Formula & Case & Method & Zero-point correction to the co-adsorption energy of both molecules before reaction [eV] & Difference in zero-point vibrational energy between the separated products and the separated reactants [eV] \\
\hline
hydroxylated α-quartz SiO2(0001) with 9.7 geminal silanols per nm² & etch step (*O)2SiF2 + HF(g) + HF(g) → (*O)SiF3 + *OH + HF(g) (HF breaking the Si-O back bond, with a second HF as the proton's relay), simulation cell with a 1.44 nm² cross-section parallel to the surface & r2SCAN+rVV10 & 0.16 & 0.10 \\